First-principles data

| Compound | Case | Theory | Remark | Result |
|---|---|---|---|---|
| adsorbed Ag monomer on Cu(100) stretched biaxially by 3% | - | r2SCAN+rVV10 | - | distance to the nearest Cu atom (at the easiest hop's saddle) 2.46 Å; height above the clean surface's outermost atom (at the easiest hop's saddle) 1.99 Å; Bader charge (at the easiest hop's saddle) -0.02 e; magnitude of its Hirshfeld spin moment (at the easiest hop's saddle) 0.00 μB |
| 2H-tungsten disulfide | Mo(i) center, each chemical potential set to the energy per atom of the pure element | HSE06 | a lower state may be missing; a hybrid suits this metal reservoir poorly; not checked against measurements | formation energy with Fermi level at valence band top (charge +2) 3.19 eV; formation energy with Fermi level at valence band top (charge 0) 4.88 eV; formation energy with Fermi level at valence band top (charge -1) 6.26 eV |
| a-In–Ga–Zn–O with cation ratio In:Ga:Zn = 2:3:1 | O atom (neighbours Ga at 1.85 Å (which has 5 O), Ga at 2.02 Å (5 O), In at 2.09 Å (6 O)), no defects, quench #2, broadening = 1 eV, energy calibrated to expt. ZnO peak | r2SCAN with a full core hole | not checked against measurements; a learned potential made the glass | peak cross-section of the O K-edge absorption (1st of 4 peaks) 0.99 Mb; peak cross-section of the O K-edge absorption (2nd of 4 peaks) 0.73 Mb; peak cross-section of the O K-edge absorption (3rd of 4 peaks) 0.90 Mb; peak cross-section of the O K-edge absorption (4th of 4 peaks) 0.48 Mb |
| Si-Si bond cleavage in SiH2(NH2)-SiH3 by HF in aqueous solution (Si-rich SiN_x cluster model) | 3 additional explicit H₂O, etchant at 1 mol L⁻¹, associative reaction path | r2SCAN-D4/SMD//B3LYP-D4 | this method missed its lab check; the change with temperature is unreliable; probably overstates the barrier, as another protonated group would leave first | log10 of the Eyring rate per bond in s⁻¹ (80 °C, 1 mol/L of etchant) 0.6 |